Formula, Case, Theory, Remark, 1-standard-deviation spread of the In 3d XPS chemical shift over the 25 sites at which that atom is indium [eV]
amorphous In-Zn oxide (In:Zn = 5:1), nearest metal to an H on metal at interstitial H (charge -1), LAK ΔSCF on r2SCAN geometries, not checked against measurements; a learned potential made the glass; some sites aren't minima in HSE06; some sites include a lasting rearrangement of the glass; most sites probably have a lower form, 0.30